Computed values

[r²SCAN+rVV10] capacitor at V = 0 (film: wurtzite Zn0.67Mg0.33O (0001), both electrodes: NiAl (001) with Al termination), 8 cation monolayers, ordered supercell with zigzag chains of the less abundant cation, CsCl-type NiAl strained to match the film in-plane, single-domain (remark: not checked against measurements; an interface reacted): out-of-plane lattice strain in the center of the film relative to bulk under the same in-plane strain = 0.2 %